First-principles data

Q: What does r2SCAN meta-GGA give for CdGaSbSe(11-20) surface [R3m, no. 160] (10.8 Å film)?
A: The E_vac − E_CBM is 3.85 eV.

Q: What does HISS give for a (101) surface slab of CdO (about 10 Å thick, with Zn for the outermost Cd)?
A: The E_vac − E_CBM is 4.29 eV.